DFT results

aqueous Si-O scission with NH3 as the etching species (SiF3-OSiH3 cluster for SiO2), 3 additional explicit H₂O, etchant at 1 mol L⁻¹, associative reaction path / ωB97M-V/SMD//B3LYP-D4 (remark: this method missed its lab check) / gas-phase electronic contribution to the activation free energy at 25 °C: 75.5 kJ/mol / contribution of implicit solvation to the free energy of activation at 25 °C: 17.3 kJ/mol / zero-point vibrational energy (ZPVE) contribution to the Gibbs energy of activation at 25 °C: -12.6 kJ/mol / thermal enthalpy term in the activation free energy at 25 °C: 4.2 kJ/mol / entropy correction (-TΔS) to the Gibbs activation energy at 25 °C: -9.1 kJ/mol
silicon nitride wet-etch step in which aqueous HF with acetic acid breaks the Si-N bond of the model cluster Si(NH2)3-NHSiH3, extra explicit H2O: 3, etchant: 1 mol/L, preassociated, mechanism: associative / ωB97M-V/SMD//B3LYP-D4 (remark: this method missed its lab check; probably overstates the barrier, as another protonated group would leave first; ωB97M-V's Si-N barriers are far below those from measured etch rates) / gas-phase electronic contribution to the activation free energy at 25 °C: 50.6 kJ/mol / contribution of implicit solvation to the free energy of activation at 25 °C: -12.8 kJ/mol / zero-point vibrational energy (ZPVE) contribution to the Gibbs energy of activation at 25 °C: -7.3 kJ/mol / thermal enthalpy term in the activation free energy at 25 °C: 0.7 kJ/mol / entropy correction (-TΔS) to the Gibbs activation energy at 25 °C: -1.4 kJ/mol